Ta substitution for Al at the (101)[010] symmetric tilt GB in CuAl2 (θ phase), most stable site, one solute atom per 0.92 nm² by r²SCAN (remark: a lower structure of the clean boundary exists) => shortest Ta-Al distance from the solute 2.72 Å, shortest Ta-Cu distance from the solute 2.78 Å, Bader charge of solute Ta 0.17 e, atomic volume of the Ta solute (Voronoi) 16.9 Å³